Calculated properties

Compound  System  Method  Remark  Segregation-induced change in GB specific resistance [fΩ m²]  AR [fΩ m²]  Average electron reflection coefficient [%]  Landauer–Büttiker conductance per unit area [×10¹⁵ S/m²]
Ta at the (10-13)[1-210] symmetric tilt grain boundary in hcp Ru  substituting for Ru, 4.5 solute atoms per nm²  LAK + Landauer transport  the same calculation in r2SCAN missed its lab check on pure metals' clean boundaries; may not be converged  0.191  0.509  47.3  0.9296